Task: estimate the r²SCAN shifted to the HSE06 gap result for BiSr₂SbO₆ (C2/m).
Answer: direct absorption onset at α = 1 μm⁻¹ 4.00 eV, calculated optical absorption onset relative to Eg 0.85 eV, direct absorption onset at α = 10 μm⁻¹ 4.06 eV, optical absorption coefficient for vertical transitions at a wavelength of 589 nm 0.00 per μm and photovoltaic efficiency limit of a 0.5 μm film from direct optical transitions 0.0 %

Task: estimate the r²SCAN+rVV10 shifted to the HSE06 gap result for ReTl₂Cl₂F₄ (C2/m).
Answer: direct absorption onset at α = 1 μm⁻¹ 3.74 eV, calculated optical absorption onset relative to Eg 0.41 eV, direct absorption onset at α = 10 μm⁻¹ 5.29 eV, optical absorption coefficient for vertical transitions at a wavelength of 589 nm 0.00 per μm and photovoltaic efficiency limit of a 0.5 μm film from direct optical transitions 0.7 %

Task: estimate the r²SCAN+rVV10 shifted to the HSE06 gap result for CeRb₂Cl₈ (C2/m).
Answer: direct absorption onset at α = 1 μm⁻¹ 3.12 eV, calculated optical absorption onset relative to Eg 0.21 eV, direct absorption onset at α = 10 μm⁻¹ 3.43 eV, optical absorption coefficient for vertical transitions at a wavelength of 589 nm 0.00 per μm and photovoltaic efficiency limit of a 0.5 μm film from direct optical transitions 3.2 %

Task: estimate the r²SCAN shifted to the HSE06 gap result for PaLi₅S₅ (C2/m).
Answer: direct absorption onset at α = 1 μm⁻¹ 3.04 eV, calculated optical absorption onset relative to Eg 0.02 eV, direct absorption onset at α = 10 μm⁻¹ 3.13 eV, optical absorption coefficient for vertical transitions at a wavelength of 589 nm 0.00 per μm and photovoltaic efficiency limit of a 0.5 μm film from direct optical transitions 4.1 %

Task: estimate the r²SCAN shifted to the HSE06 gap result for TcSc₃Li₃O₈ (R3̄m).
Answer: direct absorption onset at α = 1 μm⁻¹ 3.68 eV, calculated optical absorption onset relative to Eg 0.39 eV, direct absorption onset at α = 10 μm⁻¹ 3.79 eV, optical absorption coefficient for vertical transitions at a wavelength of 589 nm 0.00 per μm and photovoltaic efficiency limit of a 0.5 μm film from direct optical transitions 0.6 %

Q: What does r²SCAN shifted to the HSE06 gap give for PrNdO₂CN₂ (P3m1) (remark: 4f levels left out)?
A: The direct absorption onset at α = 1 μm⁻¹ is 5.35 eV, the calculated optical absorption onset relative to Eg is 0.41 eV, the direct absorption onset at α = 10 μm⁻¹ is 5.74 eV, the optical absorption coefficient for vertical transitions at a wavelength of 589 nm is 0.00 per μm and the photovoltaic efficiency limit of a 0.5 μm film from direct optical transitions is 0.0 %.

Task: estimate the r²SCAN+rVV10 shifted to the HSE06 gap result for Ba2LuS3Br (P4/nmm).
Answer: direct absorption onset at α = 1 μm⁻¹ 3.56 eV, calculated optical absorption onset relative to Eg 0.25 eV, direct absorption onset at α = 10 μm⁻¹ 4.42 eV, optical absorption coefficient for vertical transitions at a wavelength of 589 nm 0.00 per μm and photovoltaic efficiency limit of a 0.5 μm film from direct optical transitions 0.9 %

Q: What does r²SCAN+rVV10 shifted to the HSE06 gap give for C16H32N6NiO14 (P-1)?
A: The direct absorption onset at α = 1 μm⁻¹ is 4.45 eV, the calculated optical absorption onset relative to Eg is 0.23 eV, the direct absorption onset at α = 10 μm⁻¹ is 4.79 eV, the optical absorption coefficient for vertical transitions at a wavelength of 589 nm is 0.00 per μm and the photovoltaic efficiency limit of a 0.5 μm film from direct optical transitions is 0.0 %.

Task: estimate the r²SCAN shifted to the HSE06 gap result for Ba2CaPd3O6 (Fmmm).
Answer: direct absorption onset at α = 1 μm⁻¹ 3.37 eV, calculated optical absorption onset relative to Eg 0.31 eV, direct absorption onset at α = 10 μm⁻¹ 4.03 eV, optical absorption coefficient for vertical transitions at a wavelength of 589 nm 0.00 per μm and photovoltaic efficiency limit of a 0.5 μm film from direct optical transitions 2.1 %

Q: What does r²SCAN shifted to the HSE06 gap give for CsVO(SO4)2 (P21/c)?
A: The direct absorption onset at α = 1 μm⁻¹ is 3.34 eV, the calculated optical absorption onset relative to Eg is 0.00 eV, the direct absorption onset at α = 10 μm⁻¹ is 3.74 eV, the optical absorption coefficient for vertical transitions at a wavelength of 589 nm is 0.00 per μm and the photovoltaic efficiency limit of a 0.5 μm film from direct optical transitions is 2.0 %.

Q: What does r²SCAN shifted to the HSE06 gap give for ErNaS₂ (R3̄m) (remark: 4f levels left out)?
A: The direct absorption onset at α = 1 μm⁻¹ is 4.21 eV, the calculated optical absorption onset relative to Eg is 0.96 eV, the direct absorption onset at α = 10 μm⁻¹ is 4.25 eV, the optical absorption coefficient for vertical transitions at a wavelength of 589 nm is 0.00 per μm and the photovoltaic efficiency limit of a 0.5 μm film from direct optical transitions is 0.0 %.

Task: estimate the r²SCAN shifted to the HSE06 gap result for Rb4Mg3H10 (I4/mmm).
Answer: direct absorption onset at α = 1 μm⁻¹ 4.82 eV, calculated optical absorption onset relative to Eg 1.02 eV, direct absorption onset at α = 10 μm⁻¹ 5.25 eV, optical absorption coefficient for vertical transitions at a wavelength of 589 nm 0.00 per μm and photovoltaic efficiency limit of a 0.5 μm film from direct optical transitions 0.0 %